{"compound": "HfTa2TiO8", "space_group": "Cmm2, #35", "method": "SevenNet-l3i5 (machine-learned potential)", "E_form [eV/atom]": -2.94}